Simulation summary

According to r2SCAN+rVV10, a gain peak (mostly the O-H stretch of OH bonded to two Hf) in the infrared difference spectrum (after less before, reacting groups only, field normal to the surface, 20 cm-1 line width) of the step O-H* + SiMe3(NMe2) → O-SiMe3* + HNMe2 on hydroxylated monoclinic HfO2(-111) slab carrying 2.3 bridging and 2.3 terminal OH groups per square nanometer (1.3 nm² cell) (remark: not checked against measurements; the product may have lower forms) has a gain in integrated IR intensity per cell, taken as that of one line of matching height of 3.4 km/mol. At the r²SCAN level, bromine incorporated on the oxygen sublattice in cubic In2O3 (charge +3, atom: O with 1 Br at 1.82 Å and 2 In at 2.32 to 2.33 Å, 1.8 Å from the defect) shows a QTAIM atomic charge of O in the ground state of -0.94 e. According to r²SCAN, interstitial O at the metastable form of the coincidence interface of Al-terminated θ-CuAl2(001) with N-terminated WC-type TaN(0001) (one solute atom per 1.08 nm², matched at 3:15 surface cells, rotated by 15°, TaN strained by 0.1% and -3.7%) (remark: this method missed its lab check; an idealized interface, with no sites tried inside the TaN; the clean interface may be only metastable; a lower structure may exist; the fracture surfaces are metastable; the host has moments that may be an artifact; the conductor would break within itself first) has a Rice-Wang ΔW_sep per solute, solute retained on the cleaved TaN surface (< 0 embrittling) of 1.42 eV and a change in work of separation per unit area, solute on the TaN fracture surface of 0.21 J/m^2. At the r2SCAN+rVV10 level, orthorhombic antipolar ZrO2 (space group No. 61, Pbca) containing scandium on 6.25% of its cation sites and charge-balancing oxygen vacancies on 1.56% of its O sites (clamped to the polar phase's (111) plane at +3% biaxial strain, in its own lowest orientation, one quasi-random Zr30Sc2O63 cell) shows a cell volume normalized per cation site of 34.86 Å3 and a half the trace of the in-plane stress tensor (tensile positive) of 9.8 GPa. At the ωB97M-V//ωB97X-D3(BJ) level, gaseous Ti(MeCp)F3 (name: trifluoro(methylcyclopentadienyl)titanium) shows a change in cation energy upon geometry optimization from the neutral structure of -0.48 eV and an E(anion, optimized) − E(anion, neutral geometry) of -0.75 eV. According to harmonic transition-state theory on RPBE//rev-vdW-DF2, the reaction Al(N(CH3)3)* → Al* + N(CH3)3* on Al-terminated θ-CuAl2(001) has a lg(k_fwd/s⁻¹) at 200 °C of 8.9, a lg(k_fwd/s⁻¹) at 300 °C of 9.7, a lg(k_fwd/s⁻¹) at 400 °C of 10.2 and a lg(k_rev/s⁻¹) at 300 °C, site-normalised, unit coverages of 10.9. According to HSE06 on r2SCAN geometries, a Ga atom (bonded to 5 O; 3.88 Å from the defect) at an O vacancy (charge +2; the missing O was bonded to 1 In and 2 Ga; nearest metals Ga at 1.8 Å, In at 2.3 Å, Ga at 2.7 Å, Ga at 2.8 Å and In at 3.2 Å) in amorphous In-Ga oxide (In:Ga = 1:1) (remark: such values missed their lab check; a learned potential made the glass; includes a lasting rearrangement of the glass) has a ⁷¹Ga C_Q of -11.3 MHz. At the scalar-relativistic PBE0 level, an isolated neutral He–Tc atom pair (lowest electronic state found, relative to the separate atoms) (remark: not checked against measurements) shows a V(r = 0.7 Å) of 69.55 eV, a V(r = 0.8 Å) of 42.65 eV, a V(r = 0.9 Å) of 26.58 eV, a V(r = 1 Å) of 16.61 eV, a V(r = 1.1 Å) of 10.37 eV and a V(r = 1.2 Å) of 6.502 eV. At the optB86b-vdW level, a 3-layer stack of InSe in AbbA BccB CbbC stacking (sites lettered from the bottom, anions in capitals) (remark: not checked against measurements) shows a computed electronic band gap of 0.81 eV. At the HSEsol level, scandium incorporated on the silicon sublattice in quartz (SiO2) in P3221, #154 (in its lowest form at each charge) (remark: not checked against measurements) shows a lowest of the three principal elastic dipole components, charge -1, Fermi level pinned to the VBM (positive = lattice dilation) of 0.5 eV, an intermediate principal value of the elastic dipole tensor (positive = expansive) for charge state -1, Fermi level at the VBM of 3.7 eV and a largest eigenvalue of the defect force-dipole tensor at charge -1, with the Fermi level at the valence band edge (positive when the defect expands the lattice) of 9.5 eV. At the r2SCAN+rVV10 level, wurtzite-structure GaN containing 4.17 at.% zinc and 4.17 at.% silicon relative to total cations (stress-free, one quasi-random Ga44Zn2Si2N48 cell, single domain) (remark: this method missed its lab check) shows a piezoelectric coefficient d33 of 2.6 pm/V, a piezoelectric coefficient d31 of -1.4 pm/V, a piezoelectric coefficient d15 of -3.2 pm/V and a d33,f (clamped film, along c) of 1.95 pm/V. At the ωB97M-V//ωB97X-D3(BJ) level, the gas-phase dissociation AlMe2(OAc) → AlMe2 + OAc (remark: not checked against measurements) shows a 0 K bond dissociation energy of 6.16 eV. According to rev-vdW-DF2, free-standing 2H-phase WSe2 monolayer with one Se atom replaced by NH2 (remark: not checked against measurements) has a formation energy when neutral (from N2 gas, H2 gas and solid Se) of 1.12 eV. According to r2SCAN+rVV10, the reaction B-C + NH3 → B-NH2 + H-C of one molecule with one B-C bond in amorphous SiBCN with 8 at.% H (Si28B24N54C8H10 model) (at one 1.57 Å bond picked as typical, with the attacked B bonded to 2 N and 1 C, and the leaving C to 2 B and 2 Si at angles of 108°, 113° and 114° to the bond, before the molecule comes) (remark: the glass is a bond-switching model) has a net atomic charge on the attacked B (Bader) of 2.14 e and a Bader charge of the leaving carbon of -2.72 e. At the LDA level, a rocksalt MgO/BeO (001) superlattice (2 and 2 cation planes in turn, stress-free, space group P4/nmm, pseudocubic axes a ≤ b) (remark: not checked against measurements; the rock-salt cell is probably only metastable; the structure is a saddle, not a minimum) shows an a-axis length of 4.012 angstrom, a length of lattice vector b of 4.012 angstrom, a cell parameter along the c axis of 3.768 angstrom and a cell volume divided by the number of formula units of 15.16 Å3. According to PBE0-D3(BJ), gaseous Ga(OMe) has a magnitude of the dipole moment of 0.71 D, a HOMO level of -7.15 eV, a computed energy difference between the LUMO and the HOMO of 6.11 eV, an E_ZPVE of 105.9 kJ/mol, a standard molar entropy S°_m(298 K) of 297 J/(mol K) and a strongest IR band position (harmonic) of 1187 cm-1.